First-principles data

Formula & Symmetry & Functional & Lattice constant a [Å] & Lattice constant c [Å] & Density [g/cm³] & Mean distance to the nearest neighbour [Å] \\
\hline
Sc2AsTe & P6_3/mmc & r²SCAN & 3.977 & 13.35 & 5.314 & 2.775 \\